First-principles data

When PdPtAg₁₀ in C2/m is calculated with WC, the calculated electronic band gap is 0.00 eV.
When In₂GaAlN₄ in P3m1 is calculated with hybrid DFT (HSE06), the calculated electronic band gap is 1.61 eV.
We ran hybrid DFT (HSE06) on Al2CO in R-3m (+1.5% biaxial strain in the (10-10) plane) and found that its calculated electronic band gap is 1.54 eV.
We ran DFT (PBEsol) on InGa₂P₃ in Pmm2 and found that its calculated electronic band gap is 1.11 eV.
We ran DFT (PBEsol) on HfRuTiSi₂ in I4̄m2 and found that its calculated electronic band gap is 0.00 eV.
When B₂PSb in R3m ([112̄0] axis strained uniaxially by +2%) is calculated with hybrid DFT (HSE06), the calculated electronic band gap is 0.70 eV.
When ordered Si₁.₅Ge₀.₅C₃ in Cm is calculated with DFT-LDA, the calculated electronic band gap is 0.67 eV.
We ran DFT-LDA on Mo₃Ta₂NbC₆ in P3̄m1 and found that its calculated electronic band gap is 0.00 eV.